Calculated properties

When GaInPtYb(010) (space group Cmc21) is calculated with RPBE, the DFT (RPBE) adsorption energy for H* is -0.09 eV.